Re substituting for Ru in amorphous Ru72B28 (unweighted average over sites) was studied in DFT (r2SCAN) (remark: this method missed its lab check; a learned potential made the glass; sites were chosen for an easy hop of the host's atom), where its vacancy-mechanism activation energy referenced to Ru self-diffusion, ΔEm − Eb with Eb positive for attraction equals 0.24 eV.
Within PBEsol on r2SCAN geometries, Zr substituting for Ru in amorphous Ru70Ta30 (unweighted average over sites) (remark: the same calculation in r2SCAN missed its lab check; a learned potential made the glass; some hops differ from the host atom's; only 2 sites gave a value; sites were chosen for an easy hop of the host's atom) is found to have a vacancy-mechanism activation energy referenced to Ru self-diffusion, ΔEm − Eb with Eb positive for attraction of -1.36 eV.